DFT-r2SCAN predicts that UGeSe (I4/mmm) has a mean interband ε2 from 800 to 2500 nm of 27. DFT-r2SCAN gives CrTiN (P4/nmm) a mean interband ε2 from 800 to 2500 nm of 29.